Computed values

HSE06 gives a zirconium-on-hafnium substitution adjacent to an oxygen self-interstitial (Zr_Hf–O_i) in baddeleyite-type hafnia (charge -1, spin 1/2, about C1 symmetry, nucleus: O with 2 O at 2.03 to 2.31 Å, 2 Hf at 2.10 to 2.18 Å and 1 Zr at 2.35 Å, part of the defect and with the most spin) (remark: this charge is never the stable one) an isotropic ¹⁷O hyperfine coupling a of -56.7 MHz, an axial ¹⁷O hyperfine coupling b (A∥ = a + 2b) of -96.7 MHz, a quadrupole coupling eQVzz/h of ¹⁷O of -8.73 MHz, a field-gradient asymmetry η of 0.25, a net spin on the atom (in its Voronoi cell) of 0.595 electrons and a net s spin on the atom (in its PAW sphere) of 0.011 electrons.
HSE06 predicts that Hf on Ga's site next to Mg on Ga's site in β-Ga2O3 [C2/m] (charge +1, spin 1/2, on the Ga site with 6 O at a mean 2.00 Å and the Ga site with 6 O at a mean 2.00 Å, about C1 symmetry, nucleus: O with 2 Ga at 1.92 to 2.09 Å and 1 Mg at 2.12 Å, with the most spin) has an isotropic ¹⁷O hyperfine coupling a of -52.6 MHz, an axial ¹⁷O hyperfine coupling b (A∥ = a + 2b) of -129 MHz, a quadrupole coupling eQVzz/h of ¹⁷O of -14.0 MHz, a field-gradient asymmetry η of 0.42, a net spin on the atom (in its Voronoi cell) of 0.874 electrons and a net s spin on the atom (in its PAW sphere) of 0.013 electrons.
DD-PBE0 on HSE06 geometries predicts that a sodium-on-aluminum substitution (Na_Al) in α-aluminum oxide (charge +1, spin 3/2, about C3 symmetry, nucleus: O with 4 Al at 1.87 to 2.03 Å, 2.17 Å from the atom with the most spin, mean of 3 alike) (remark: the ground state is unsure) has an isotropic ¹⁷O hyperfine coupling a of -19.4 MHz, an axial ¹⁷O hyperfine coupling b (A∥ = a + 2b) of -16.6 MHz, a quadrupole coupling eQVzz/h of ¹⁷O of -5.34 MHz and a net spin on the atom (in its Voronoi cell) of 0.293 electrons.
PBEsol on HSE06 geometries predicts that C on O's site next to Cl on O's site in monoclinic ZrO2 [P21/c] (charge -2, spin 1/2, on the O site with 4 Zr at a mean 2.21 Å and the O site with 3 Zr at a mean 2.09 Å, about C1 symmetry, nucleus: O with 4 Zr at 2.15 to 2.28 Å, 3.75 Å from the atom with the most spin) has an isotropic ¹⁷O hyperfine coupling a of 0.08 MHz, an axial ¹⁷O hyperfine coupling b (A∥ = a + 2b) of -2.57 MHz and a net spin on the atom (in its Voronoi cell) of 0.025 electrons.
HSE06 predicts that an iron-on-hafnium substitution (Fe_Hf) in ordered Hf0.5Zr0.5O2 [Pc, No. 7] (polar orthorhombic phase, Hf and Zr in alternate (001) planes, charge +1, spin 5/2, about C1 symmetry, nucleus: O with 1 Fe at 1.86 Å and 2 Zr at 2.10 to 2.25 Å, 1.86 Å from the atom with the most spin) (remark: a lower, rearranged state exists) has an isotropic ¹⁷O hyperfine coupling a of -6.29 MHz, an axial ¹⁷O hyperfine coupling b (A∥ = a + 2b) of 2.93 MHz, a quadrupole coupling eQVzz/h of ¹⁷O of -5.71 MHz, a field-gradient asymmetry η of 0.54, a net spin on the atom (in its Voronoi cell) of 0.040 electrons and a net s spin on the atom (in its PAW sphere) of 0.003 electrons.